Computed values

Crystal, Case, Functional, Remark, Result
CO adsorbed on the Ir(111) surface, -, r²SCAN+rVV10//rev-vdW-DF2, the same calculation in rev-vdW-DF2 missed its lab check, "adsorption energy E_ads (negative = bound) -2.43 eV; formation energy referenced to gas-phase CH4, H2O and H2 0.64 eV"
"SiH4 adsorbed on hydroxylated α-Al2O3(0001), with 15.3 bridging OH per nm²", "coverage 0.73 per nm², intact", rev-vdW-DF2//r²SCAN+rVV10, not checked against measurements, adsorption energy (negative if bound) -0.28 eV
SiCl4 adsorbate on non-crystalline HfO2 with an areal density of 6.7 OH groups per nm², "molecular adsorbate, areal density 0.84 nm⁻²", RPBE-D3//r²SCAN+rVV10, "not checked against measurements; one small patch, and a learned potential made the glass; at best metastable, as a reacted form is lower in r2SCAN+rVV10", adsorption energy (negative if bound) -0.89 eV
Al(NMe2)3 adsorbed on α-cristobalite SiO2(101) with 2.4 OSiMe3 and 2.4 OH per nm², "coverage 0.61 per nm², intact", HSE06-D3//r²SCAN+rVV10, "not checked against measurements; distant slab atoms move, so it may depend on the cell's size; one of several forms of this termination; counts from the monomer, though the vapour can be largely dimers", adsorption energy (negative if bound) -0.91 eV
SiH3F adsorbed on the Mo(110) surface, -, r²SCAN+rVV10//rev-vdW-DF2, the same calculation in rev-vdW-DF2 missed its lab check, "adsorption energy E_ads (negative = bound) -2.85 eV; formation energy referenced to gas-phase HF, SiH4 and H2 -4.00 eV"
RuO4 adsorbed on Ru(0001) precovered with 11.8 Si per nm², 1.02 nm² cell, optB88-vdW//rev-vdW-DF2, the same calculation in rev-vdW-DF2 missed its lab check on clean surfaces; it may split as it lands; the layer has a lower arrangement that the search missed, adsorption energy E_ads (negative = bound) -8.66 eV
"CH2 on Si0.5Ge0.5(100)-(2×1):H, one H on every dimer atom", "molecular adsorbate, areal density 0.82 nm⁻²", RPBE-D3//r²SCAN+rVV10, "not checked against measurements; one random arrangement of the alloy; at best metastable, as a reacted form is lower in r2SCAN+rVV10; a bond of the surface opens", adsorption energy (negative if bound) -3.80 eV
BuOH adsorbed on bare TiN(100), "molecular adsorbate, areal density 0.86 nm⁻²", rev-vdW-DF2, the same calculation in r2SCAN+rVV10 missed its lab check, adsorption energy (negative if bound) -0.94 eV